Calculated properties

| Formula | Case | Method | Remark | Result |
|---|---|---|---|---|
| GaP (F-43m) with Ge on 6.25% of the P sites (1.5×10²¹ cm⁻³) | periodic array of neutral dopants, at the undoped r2SCAN lattice, no spin-orbit coupling | r2SCAN | the same calculation in HSE06 missed its lab check | theoretical band gap change of the undoped host at the same hole concentration in a jellium background 0.047 eV; optical effective mass of the undoped host with the same number of holes in a jellium background 0.488 m_0; unscreened plasma energy of the undoped host at the same hole concentration with a jellium background 2.09 eV |
| bare Ta(110) | N atom (bonded to 2 C, and to 2 Ta of the surface) of intact adsorbed pyridine, coverage 0.81 per nm² | RPBE ΔSCF on r2SCAN+rVV10 geometries | not checked against measurements | core-level N 1s binding-energy shift (relative to N bonded to 2 C in gaseous pyridine, after adding the adsorbate-free surface's work function) -1.17 eV |